Simulation summary

r²SCAN+rVV10 predicts that ScNbF7 (space group Imma, #74) has a volumetric mass density of 3.11 g/cm3, an energy above the lowest-energy combination of other phases of 51 meV per atom and a cohesive energy of 5.58 eV atom⁻¹.

r²SCAN+U gives Mg5Mn3O8 (space group R-3m) a volumetric mass density of 4.32 g/cm3 and an energy above the lowest-energy combination of other phases of 23 meV per atom.

r2SCAN meta-GGA predicts that Ta4Si (space group Fmmm, #69) has a volumetric mass density of 14.62 g/cm3, an energy above the lowest-energy combination of other phases of 129 meV per atom, a cohesive energy of 7.56 eV atom⁻¹ and a density of states at the Fermi energy of 0.77 per eV per atom.

r2SCAN meta-GGA gives Th2NiC (space group Cmcm) a volumetric mass density of 11.02 g/cm3, an energy above the lowest-energy combination of other phases of -17 meV per atom, a cohesive energy of 6.46 eV atom⁻¹ and a density of states at the Fermi energy of 0.68 per eV per atom.

r²SCAN+rVV10 predicts that GeSbAsSe5 (space group P-1, #2) has a volumetric mass density of 5.12 g/cm3, an energy above the lowest-energy combination of other phases of 6 meV per atom and a cohesive energy of 3.17 eV atom⁻¹.

r2SCAN meta-GGA predicts that CaSc2Si2 (space group P2_1/c, #14) has a volumetric mass density of 2.84 g/cm3, an energy above the lowest-energy combination of other phases of 53 meV per atom, a cohesive energy of 4.59 eV atom⁻¹ and a density of states at the Fermi energy of 0.64 per eV per atom.

r²SCAN+rVV10 predicts that MgCoSb6 (space group C2/m) has a volumetric mass density of 6.35 g/cm3, an energy above the lowest-energy combination of other phases of 136 meV per atom, a cohesive energy of 2.99 eV atom⁻¹ and a density of states at the Fermi energy of 0.37 per eV per atom.

r2SCAN meta-GGA predicts that TiCu3Si3 (space group Cmcm, #63) has a volumetric mass density of 5.99 g/cm3, an energy above the lowest-energy combination of other phases of 42 meV per atom, a cohesive energy of 4.57 eV atom⁻¹ and a density of states at the Fermi energy of 0.24 per eV per atom.

r2SCAN meta-GGA gives TiSi2N4 (space group R-3m, #166) a volumetric mass density of 3.63 g/cm3, an energy above the lowest-energy combination of other phases of 127 meV per atom and a cohesive energy of 6.04 eV atom⁻¹.

r²SCAN+rVV10 predicts that GaSi2Sb (space group P3, #143) has a volumetric mass density of 4.24 g/cm3, an energy above the lowest-energy combination of other phases of 72 meV per atom, a cohesive energy of 3.90 eV atom⁻¹ and a density of states at the Fermi energy of 0.10 per eV per atom.

r2SCAN meta-GGA predicts that Sr4CaSi2 (space group P2_1/m, #11) has a volumetric mass density of 3.02 g/cm3, an energy above the lowest-energy combination of other phases of 31 meV per atom, a cohesive energy of 3.06 eV atom⁻¹ and a density of states at the Fermi energy of 0.13 per eV per atom.

r2SCAN meta-GGA gives InSi (space group Cmc2_1, #36) a volumetric mass density of 4.96 g/cm3, a cohesive energy of 3.51 eV atom⁻¹ and a density of states at the Fermi energy of 0.22 per eV per atom.